| Compound | Symmetry | System | Functional | Average surface energy [J m⁻²] | Average isotropic surface stress (positive = tensile) [N/m] |
|---|---|---|---|---|---|
| Bi4MnS7 | C2/m | (001) surface, ending in S over Bi | r²SCAN | 0.19 | -0.1 |